First-principles data

1. diffusion of the pair of substitutional Si and a vacancy on Al sites along the (101)[010] symmetric tilt grain boundary in θ-CuAl2: RPBE (remark: not checked against measurements; a lower structure of the clean boundary exists) E_seg relative to the same defect in bulk CuAl₂ (negative = bound) -0.50 eV